Simulation summary

crystal; symmetry; system; theory; remark; result; experiment
LaV6Sn6; P6/mmm; (10-11) slab, film thickness 8.4 Å; DFT-HSE06; -; theoretical VBM–CBM gap 0.00 eV; -
TiWRu3Co3; P4mm; neutral Ti vacancy, 32-atom host supercell, chemical potentials taken from the elemental phases; DFT-PBEsol; -; defect formation energy 4.33 eV; -
IrNi2; I4/mmm; (001) slab, film thickness 5.1 Å; PBEsol+DMFT; -; "maximum dynamically screened moment of a d shell in the paramagnetic state 0.298 μB; largest instantaneous d-electron local moment 1.053 μB; quasiparticle mass enhancement 1.777"; -
Al2VO5; Cmcm; (001) slab, film thickness 14.3 Å; DFT-HSE06; -; ionization potential (IP) 7.43 eV; -
TiNbCo5Al; P4/mmm; neutral Al vacancy, 32 atoms per supercell; DFT-r2SCAN; -; "mean outward displacement of first-shell atoms from the defect site -0.053 Å; largest atomic shift in the host crystal 0.186 Å"; -
YMn2PN; Cmcm; -; SOGGA; doubtful: it includes the strain energy of another functional's geometry; enthalpy of formation -1.06 eV/atom; -
In2SeS; P2/m; -; DFT-PBEsol; -; enthalpy of formation -0.50 eV/atom; -
Co2CuSn4; R-3m; (10-11) slab, film thickness 3.5 Å; DFT-PBEsol; doubtful; density of states within about 0.2 eV of the Fermi energy 0.844 states/eV per atom; -
cuprite (red copper oxide); -; (311) slab, film thickness 5.1 Å; HISS; -; theoretical VBM–CBM gap 2.53 eV; bulk Cu2O (Pn-3m): band gap = 2.1 eV (298 K)
Ca9Sn3O2; P-3m1; neutral Sn vacancy (site 2 of 2), 28-atom cell, from the pure elements; DFT-HSE06; doubtful: it includes the strain energy of another functional's geometry; defect formation energy 4.27 eV; -
Ca2SnSe4; Pbam; (010) slab, film thickness 11.7 Å; HSEsol; -; ionization potential (IP) 5.65 eV; -
MnCoB2; Pmc21; (010) slab, film thickness 7.9 Å; DFT-PBEsol; -; net spin moment 0.76 μB/atom; -
CrCo7; Fm-3m; substitutional Mn impurity at the Cr site, 1-in-4 replacement; r2SCAN+rVV10; -; substitution energy -1.20 eV; -
TaNb2Mo3; Cmm2; (100) slab, film thickness 9.6 Å; r2SCAN+SOC; -; work function φ 3.70 eV; -
Ba4SrO5; I4/m; substitutional As impurity at the O site (next to 4 Ba and 2 Sr), 1-in-20 replacement; DFT-r2SCAN; -; "total spin moment per cell 0.997 μB; maximum spin magnetic moment on a single atom 0.333 μB"; -
silicon(IV) oxide; Ibam; substitutional Ir impurity at the Si site (site 1 of 2), 1-in-12 replacement; LAK; -; "theoretical largest eigenvalue gap in the neighborhood of the Fermi level 1.400 eV; theoretical ε(lowest unoccupied) − ε(highest occupied) 1.400 eV"; undoped SiO2 (phase not stated): band gap = 9.0 eV (indirect)